[LAK with a full core hole on r2SCAN geometries] amorphous Ga-Zn oxide (Ga:Zn = 2:1), O atom (of those within 4 Å) whose 1s level changes most at an O vacancy (charge +2) (remark: such values missed their lab check; a learned potential made the glass; some sites include a lasting rearrangement of the glass): 34-site average of the O K-shell photoabsorption threshold Eth (0.25 Mb crossing, 1 eV smearing, calibrated to the experimental ZnO peak position) = 532.47 eV, O K-edge onset (σ = 0.25 Mb, 1 eV broadening, calibrated to expt. ZnO peak, min. of 34 sites) = 531.45 eV, highest site-resolved O K-edge NEXAFS onset (34 sites, threshold of 0.25 Mb, spectra broadened by 1 eV and calibrated to the experimental peak of ZnO) = 533.12 eV, 1σ spread in the O K-edge onset energy across 34 sites = 0.38 eV, mean O K-edge leading-edge position at 0.25 Mb for the 14 sites with 2 Ga and 1 Zn in the first coordination shell (1 eV broadening, calibrated to the experimental ZnO peak position) = 532.46 eV, mean O K-edge leading-edge position at 0.25 Mb for the 3 sites with 2 Ga and 2 Zn in the first coordination shell (1 eV broadening, calibrated to the experimental ZnO peak position) = 532.82 eV
[r2SCAN+rVV10] 3-atom Re cluster on single-layer hexagonal BN, no chemical reaction with the support (remark: this method missed its lab check; the flat form may be barely stable, or a saddle; the flat form isn't level): E_upright/heaped − E_flat = -0.49 eV
[rev-vdW-DF2] an adlayer of CH3C on Al/Cu-terminated η2-CuAl(001) (axes b < c < a), 1.23 nm² cell (remark: the surface itself rearranges): work function Φ at 4.9 nm⁻² = 4.02 eV, average QTAIM (Bader) charge per adsorbate at 4.9 nm⁻² = -1.65 e, work function Φ at 5.7 nm⁻² = 3.98 eV, average QTAIM (Bader) charge per adsorbate at 5.7 nm⁻² = -1.62 e, work function Φ at 8.1 nm⁻² = 4.02 eV, average QTAIM (Bader) charge per adsorbate at 8.1 nm⁻² = -1.62 e
[DD-RSH-CAM] rhombohedral barium titanium oxide, Ta_{i} center (remark: a lower state may be missing; spin-orbit coupling matters here, and is left out; less sure for a partly filled d or f shell; an unsure finite-size correction; the guest may have taken a host atom's site; this method missed its lab check): ε(5+/4+) − Ev = 2.01 eV, Ec − ε(5+/4+) = 3.18 eV
[transition-state theory on RPBE//r2SCAN+rVV10] amorphous Ta2O5 with 4.7 OH per nm², reaction O-H* + O-AlMe2* → (O)2AlMe* + CH4 (later ligand exchange; following O-H* + AlMe3 → O-AlMe2* + CH4; the grafted Al is bonded to one O and one OH of the surface), 1.27 nm² cell (remark: r2SCAN+rVV10 missed its lab check on barriers; one patch of a glass that a learned potential made): log k (base 10, s⁻¹), 100 °C = -0.5, log k (base 10, s⁻¹), 200 °C = 2.2, log k (base 10, s⁻¹), 300 °C = 3.9, log k (base 10, s⁻¹), 400 °C = 5.1
[HSE06 + transition-state theory with a kT/h prefactor] an O vacancy near the interface of SiO2 on Si(001) (model 3), 0.9 Å into the Si from interface 1, total charge 0, reaction: Si-Si + H2 → Si-H + H-Si (remark: one path at one site in one model; not checked against measurements): log10(kf/s⁻¹) with zero-point energy correction at 125 °C = -5.6, log10(kf/s⁻¹) with zero-point energy correction at 400 °C = 2.2, log10(k_rev/s⁻¹) with zero-point energy correction at 125 °C = -12.3, log10(k_rev/s⁻¹) with zero-point energy correction at 400 °C = -1.7
[HSE06 hybrid DFT] tin on the gallium site with added hydrogen near the interface of a-HfO2 on a-InGa3Zn2O8, at a depth of 1.2 Å in amorphous InGa3Zn2O8 from interface 1 (remark: one site in one model; includes a wider rearrangement of the stack; not checked against measurements): hydrogen binding energy with respect to interstitial H 4.9 Å into amorphous InGa3Zn2O8 (positive = bound), Fermi level at the valence-band maximum of amorphous InGa3Zn2O8 = -0.04 eV, binding energy (positive if bound) relative to interstitial H 4.9 Å into the amorphous InGa3Zn2O8, Fermi level at mid-gap of amorphous InGa3Zn2O8 = -0.04 eV, E_bind (> 0 if bound) relative to interstitial H 4.9 Å into amorphous InGa3Zn2O8, EF at CBM (a-InGa3Zn2O8) = -0.04 eV
[LAK ΔSCF on r2SCAN geometries] amorphous InGaZnO_x (In/Ga/Zn molar ratio 1/4/1), In atom (with a share of the trapped electrons; neighbours O at 2.12, 2.20, 2.34 and 2.50 Å; nearest metal Ga at 2.67 Å; 1.83 Å from the defect) at an O vacancy holding one H (charge -1; as H on metal; the missing O was bonded to 1 In, 1 Ga and 1 Zn; nearest metals Ga at 1.5 Å, In at 1.8 Å, Zn at 2.3 Å, In at 3.4 Å and Ga at 3.6 Å) (remark: not checked against measurements; a learned potential made the glass; metals trap two of the electrons, and in HSE06 such forms are almost never as stable as charge +1; without the cell's charged background, about 0.2 eV higher per unit of positive charge): In 3d core-level binding energy shift relative to the In average in the defect-free film = -0.36 eV
[r2SCAN meta-GGA] In-doped wurtzite CdSe (P6₃mc) with 6.25% of the Cd sites replaced by In (1.1×10²¹ cm⁻³), periodically repeated neutral impurity, at the pure host's r2SCAN+rVV10 lattice constants, SOC not included (remark: the same calculation in HSE06 missed its lab check; the mass is rough, as the band is strongly mixed): optical effective mass of electrons m*_opt = 0.504 m_0, Drude plasma frequency = 1.73 eV
[r2SCAN meta-GGA] cubic Y2O3 (Ia-3), Sb on Y's site, on the Y site with 6 O neighbours at a mean 2.28 Å, net spin 1 μB at charge +1 and 0 μB at charge 0 (remark: one charge is never the lowest (negative U); such barriers missed their lab check, and real ones can be far lower): classical electron capture barrier at charge +1 from the configuration coordinate diagram = 0.51 eV, Marcus activation energy for electron capture by the defect in charge state +1 = 0.39 eV
[r2SCAN+rVV10] unsupported (101) thin film of polar orthorhombic HfO2 (space group Pmn21) with a thickness of 6 metal-atom layers, a × b × c = 3.4 × 5.1 × 3.8 Å for indexing, each face covered with 1 H2O per 26 Å² surface cell, faces identified by the polarization of the as-cut slab (remark: not checked against measurements; the film left that phase as it relaxed, and what it became depends on the search): excess stress per surface in the direction of the 5.09 Å cell edge (positive values tensile) = 3.67 N/m, excess stress per surface transverse to the 5.09 Å cell edge (positive values tensile) = 4.64 N/m, excess shear stress abs(σ12) per slab surface (axis 1 along the 5.09 Å lattice vector) = 2.01 N/m
[GGA-PBEsol] α-cristobalite SiO2(101) with 4.9 single silanols per nm², band of the Hf-N stretch of N bonded to two C and Hf (mixed with the rock of CH3 bonded to N; symmetric N-C stretch of CH3 bonded to N; the higher in wavenumber of 2 such; one mode per cell) at the reacting site before the step O-Hf(C5H5)(NMe2)2* → O-HfH(C5H5)(NMe2)* + MeN=CH2 (earlier: HfCp(NMe2)3 binds at O-H and loses NMe2 as HNMe2), 1.6 nm² cell (remark: not checked against measurements; rough, from few k-points): integrated IR absorption intensity per cell, summed over both in-plane polarisations = 20 km/mol